When ordered TlSe0.5S0.5 (space group P4/mbm) is calculated with HSE06+D3, the total magnetic moment per atom is 0.00 μB/atom.

We ran DFT (r2SCAN) on Tc8Sr7O24 (space group Pm-3m) and found that its total magnetic moment per atom is 0.00 μB/atom.

We ran DFT (r2SCAN) on SrCuIn5 (space group I4mm) and found that its total magnetic moment per atom is 0.00 μB/atom.

We ran DFT (r2SCAN) on Ru2FeMnSc2 (space group Ama2) and found that its maximum local magnetic moment is 3.17 Bohr magnetons, its saturation magnetization is 0.00 T, its abs(P(E_F)) is 0.00 % and its energy advantage of parallel spin alignment over the best alternative arrangement is -24 meV per magnetic atom.

When the (100) surface of MnRu (space group Pm-3m) is calculated with DFT (r2SCAN), the specific surface energy is 2.46 J m-2.

We ran rev-vdW-DF2 on Nb4CdCuBr4F24 (space group P-1) (remark: the magnetic order is undecided) and found that its total magnetic moment per atom is 0.03 μB/atom.

We ran DFT (r2SCAN) on Ru2ZrO5 (space group Pnma) and found that its total magnetic moment per atom is 0.00 μB/atom.

We ran DFT (r2SCAN) on HfFeMnN3 (space group Cm) and found that its formation enthalpy is -0.93 eV per atom.